DFT results

amorphous In-Zn oxide (In:Zn = 1:2), O atom (bonded to 2 In and 1 Zn; to 3 In and 1 Zn without the defect; 3.18 Å from the defect) at an O vacancy holding one H (charge +1; as H on metal; the missing O was bonded to 3 In and 1 Zn; nearest metals Zn at 2.1 Å, In at 2.1 Å, In at 2.6 Å, In at 3.1 Å and In at 3.2 Å) by HSE06 on r²SCAN geometries (remark: such values missed their lab check; a learned potential made the glass) => ¹⁷O C_Q 4.61 MHz
amorphous In-Ga-Zn oxide (In:Ga:Zn = 4:2:3), Ga atom (bonded to 4 O; 3.84 Å from the defect) at an O vacancy holding two H (charge +2; as one H on metal and a hydroxyl; the missing O was bonded to 2 In and 2 Ga; nearest metals Ga at 1.8 Å, Ga at 2.2 Å, In at 2.4 Å, In at 2.5 Å and Zn at 3.5 Å) by HSE06 on r²SCAN geometries (remark: such values missed their lab check; a learned potential made the glass) => ⁷¹Ga NMR quadrupolar coupling parameter C_Q -10.7 MHz
tungsten trioxide (No. 14), Sn incorporated on the W sublattice (SnW), best-case growth conditions for incorporation, μ_Sn = -3.41 eV and μ_W = -5.96 eV with the elemental standard states as zero by r²SCAN with HSE06 band edges (remark: not checked against measurements) => defect formation energy of the +2 charge state for E_F at the valence band edge 2.01 eV, defect formation energy of the +1 charge state for E_F at the valence band edge 3.02 eV, defect formation energy of the -2 charge state for E_F at the valence band edge 6.21 eV, formation energy with the Fermi level at midgap 3.11 eV
gaseous Mo(NtBu)H2⁻, quartet, anion of: (tert-butylimido)dihydridomolybdenum by ωB97X-D3(BJ) => interatomic distance d(Mo-N) 1.776 angstrom, centre-to-ligand Mo–H distance 1.808 angstrom, bond angle ∠(H–Mo–H) 110 °, bond angle ∠(H–Mo–N) 118 °
bare W(110), reaction Mo(PhEt)2 → C16H19Mo* + H* (by C-H scission; Mo(PhEt)2 = bis(ethylbenzene)molybdenum) at a full inhibitor layer of acetylacetone (enol) (bound by Hacac → C5H7O2* + ½ H2; 2.7 per nm²), 1.48 nm² cell, gas at 10 Pa by transition-state theory on rev-vdW-DF2//r²SCAN+rVV10 (remark: not checked against measurements; an unconfirmed saddle; assumes that the H is carried off; with estimated vibrations) => log10 of the site-normalized net reaction rate in s⁻¹ at 150 °C, with competing channels neglected -14.1, log10 of the site-normalized net reaction rate in s⁻¹ at 250 °C, with competing channels neglected -12.0, log10 of the site-normalized net reaction rate in s⁻¹ at 350 °C, with competing channels neglected -10.5
gas-phase reaction WCl5 + NH3 → WCl4(NH2) + HCl by transition-state theory on r²SCAN-D4//PBE0-D3(BJ) (remark: not checked against measurements; spin-orbit coupling is treated only roughly; the barrier from the reactants' complex may be much higher) => base-10 logarithm of the per-molecule reaction rate in s⁻¹ at 200 °C and p(co-reactant) = 100 Pa 1.1, base-10 logarithm of the per-molecule reaction rate in s⁻¹ at 300 °C and p(co-reactant) = 100 Pa 1.4, base-10 logarithm of the per-molecule reaction rate in s⁻¹ at 400 °C and p(co-reactant) = 100 Pa 1.6
the reaction H2* → 2 H* on Rh(111) precovered with 6.0 I per nm², 1.01 nm² cell by RPBE//rev-vdW-DF2 => activation energy (E_a) relative to the adsorbed reactant state 0.02 eV, activation barrier for the back reaction starting from separately adsorbed products 0.35 eV, E_TS relative to the gas-phase reactant 0.08 eV, ΔE_TS relative to the clean surface (gas-phase reference for both) 0.27 eV
free pair of neutral silicon and molybdenum atoms, lowest state found, head-on (180° c.m. scattering), c.m. energies by scalar-relativistic MP2 (remark: not checked against measurements; less sure, as one determinant describes the pair poorly) => r_min(E = 30 eV) 1.270 angstrom